Compound; Symmetry; Case; Method; Result
hexagonal TaSi2; P6222, No. 180; iron-for-silicon substitution; r2SCAN; "Fe Bader charge 0.04 e; Fe magnetic moment 2.71 μ_B; Ω_rel 1.9 Å3; shortest Fe-Si interatomic distance 2.54 Å; shortest Fe-Ta interatomic distance 2.63 Å"
tetragonal Ta4N3; I4/mmm, No. 139; Fe_{i} migration, vacancy-ordered rock-salt structure; r2SCAN; "iron Bader net charge in the minimum-energy state -1.35 e; local magnetic moment on Fe in the most stable configuration 0 μ_B; relaxation volume in the lowest-energy state 11.4 Å3; minimum Fe-Ta distance in the ground state 2.19 Å"
ZrSi2; Cmcm; Fe migration by the vacancy mechanism, on Zr's site, paired with a vacancy of Zr, axes c < a < b; r2SCAN; "iron Bader net charge in the minimum-energy state -1.01 e; local magnetic moment on Fe in the most stable configuration 0 μ_B; relaxation volume in the lowest-energy state -7.3 Å3; minimum Fe-Si distance in the ground state 2.19 Å"
cubic Ni3Si; Pm-3m, No. 221; Fe_{i} migration; r2SCAN; "q_Bader(Fe) at the transition state 0.05 e; transition-state iron magnetic moment 2.40 μ_B; relaxation volume at the saddle point 21.4 Å3; shortest Fe–Ni separation in the transition-state geometry 2.07 Å; shortest Fe–Si separation in the transition-state geometry 2.25 Å"